Q: What does r2SCAN+U give for tetragonal CrGeO6Sn [P4_2nm]?
A: The formation energy is -1.93 eV/atom.

Task: estimate the r2SCAN result for hexagonal Bi2S6Ta3 [P6_3/mcm].
Answer: formation energy -1.02 eV/atom

Q: What does r2SCAN give for tetragonal Al6CrO16Sr4 [I-4m2]?
A: The formation energy is -3.15 eV/atom.

Q: What does r2SCAN give for PbFCl-type lanthanum sulfofluoride?
A: The formation energy is -3.46 eV/atom.

Q: What does r2SCAN+U+rVV10 give for monoclinic CaCl5KMn [C2/c]?
A: The formation energy is -2.17 eV/atom.

Q: What does r2SCAN give for Zn2(PO4)(OH) [P-1]?
A: The formation energy is -1.92 eV/atom.

Task: estimate the r2SCAN result for tetragonal B2C2La [P4/mbm].
Answer: formation energy -0.53 eV/atom

Task: estimate the r2SCAN result for triclinic BiK3O4 [P-1].
Answer: formation energy -1.43 eV/atom

Q: What does r2SCAN give for monoclinic AlCa2O6Sb [P2_1/c]?
A: The formation energy is -2.80 eV/atom.

Q: What does r2SCAN give for CaMg2Ga2N4 [Cm]?
A: The formation energy is -0.83 eV/atom.

Task: estimate the r2SCAN result for orthorhombic Cu2MgS2Se2Si [Fmm2].
Answer: formation energy -0.74 eV/atom

Q: What does r2SCAN give for rhombohedral Li16N8OTa2 [R-3]?
A: The formation energy is -1.06 eV/atom.

Task: estimate the r2SCAN result for KPr(SO4)2 [P-1].
Answer: formation energy -2.26 eV/atom

Q: What does r2SCAN give for orthorhombic strontium selenite [Pnma]?
A: The formation energy is -2.05 eV/atom.
In experiments on SrSeO3 (phase not stated), the formation enthalpy is -250.4 kcal/mol (298 K).

Q: What does r2SCAN give for cubic BeCd3S4 [P-43m]?
A: The formation energy is -0.86 eV/atom.

Task: estimate the r2SCAN result for cubic Ba2BiO6Ta [Fm-3m].
Answer: formation energy -2.75 eV/atom

Task: estimate the r2SCAN result for monoclinic Cu2HfTe3 [C2/m].
Answer: formation energy -0.56 eV/atom

Q: What does r2SCAN+rVV10 give for rhombohedral Cr3GaTe8V [R3m]?
A: The formation energy is -0.44 eV/atom.

Task: estimate the r2SCAN+rVV10 result for rhombohedral As4CdIn4S [R3m].
Answer: formation energy -0.43 eV/atom

Q: What does r2SCAN+rVV10 give for CuAu-ordered copper aluminum selenide [P-4m2]?
A: The formation energy is -0.64 eV/atom.

Q: What does r2SCAN+U give for monoclinic BCaH3NiO10P2 [C2/c]?
A: The formation energy is -2.25 eV/atom.

Q: What does r2SCAN+rVV10 give for triclinic AgF12Rh2 [P-1]?
A: The formation energy is -1.53 eV/atom.

Q: What does r2SCAN+rVV10 give for 1T-zirconium disulphide [P-3m1]?
A: The formation energy is -1.80 eV/atom.
As measured, it has a formation enthalpy of -135.3 kcal/mol, or -1.956 eV/atom (298 K).

Task: estimate the r2SCAN result for orthorhombic AgMnS4Sn [Imma].
Answer: formation energy -0.58 eV/atom

Task: estimate the r2SCAN result for orthorhombic copper silver sulfide [Cmcm].
Answer: formation energy -0.18 eV/atom

Task: estimate the r2SCAN result for orthorhombic Ca2Cu3O5 [Immm].
Answer: formation energy -1.71 eV/atom

Task: estimate the r2SCAN result for orthorhombic copper(II) cyanamide [Cmcm].
Answer: formation energy 0.29 eV/atom

Q: What does r2SCAN give for layered antiperovskite Br3Li7O2 [I4/mmm]?
A: The formation energy is -1.84 eV/atom.

Q: What does r2SCAN+U give for orthorhombic F2Mn3O4Si [Pnma]?
A: The formation energy is -2.67 eV/atom.

Task: estimate the r2SCAN result for LiNbO3-type zinc metatitanate [R3c].
Answer: formation energy -2.63 eV/atom
In the lab, ZnTiO3 (R-3) shows a formation enthalpy of -309.1 kcal/mol (298 K).

Task: estimate the r2SCAN result for orthorhombic B2C6Ca [Fmm2].
Answer: formation energy -0.21 eV/atom

Task: estimate the r2SCAN result for tetragonal AsCuHfSi [P4/nmm].
Answer: formation energy -0.59 eV/atom